mu-Nb6Co7 (space group R-3m) by DFT-r2SCAN → V/N 13.9 Å³/atom
PdIn2F5 (space group P4/mmm, No. 123) by DFT-r2SCAN → V/N 18.7 Å³/atom
B2 TiAu (space group Pm-3m, No. 221), at 2.5 GPa by HSEsol → calculated bandgap 0.00 eV
Mo3Au5 (space group Cmmm, No. 65), at 6 GPa by PBEsol+DMFT → maximum long-time d-shell magnetic moment in the paramagnetic phase 0.544 μ_B, instantaneous d-shell moment (maximum over sites) 1.915 μ_B, quasiparticle mass renormalisation 1.276
Mg2ZnAs2 (space group Ibam, No. 72) by HSE12s → calculated bandgap 0.24 eV
PbCdS2 (space group P3m1, No. 156), at 2 GPa by GLLB-SC (remark: doubtful) → reciprocal of the direction-averaged inverse hole effective mass 0.723 m0
NiCu3O6 (space group Cmmm, No. 65) by PBEsol+DMFT → maximum long-time d-shell magnetic moment in the paramagnetic phase 1.166 μ_B, instantaneous d-shell moment (maximum over sites) 1.542 μ_B
hexagonal graphite (carbon), +4.5% shear strain between [11-20] and [0001] by rVV10 → strain energy Es 0.239 meV atom⁻¹, shearing stress (τ) 0.194 GPa
Hf2In2C (space group R-3m, No. 166), +3% biaxial strain in the (0001) plane by rev-vdW-DF2 → calculated bandgap 0.00 eV
PbSnTe2 (space group P2/m) by DFT (LDA) (remark: doubtful: the gap is so narrow that the bands may be crossed or inverted) → calculated bandgap 0.03 eV
Ti2CrMo (space group P4/mmm, No. 123) by DFT-PBEsol → V/N 14.6 Å³/atom
tantala (Ta2O5) (space group P-1, No. 2), on the lattice of V2O5 by rVV10 → electron band mass 1.43 m0
CoMnNi4 (space group Pm, No. 6) by DFT-PBEsol → calculated density 9.086 g/cm³, ⟨dNN⟩ 2.445 Å, a-axis length 4.278 Å, b-axis length 2.467 Å, cell parameter along the c axis 6.037 Å, lattice parameter β (conventional cell) 90.09 degrees
PdNi2In (space group P4/mmm, No. 123), -1% biaxial strain in the (001) plane by DFT-r2SCAN → magnetic moment 0.21 μB/atom
CrCo5 (space group P4/mmm, No. 123) by MEAM (force field) → elastic Debye temperature θD 430.9 K
RbKNaSb (space group P-6m2, No. 187) by TASK → electron band mass 0.27 m0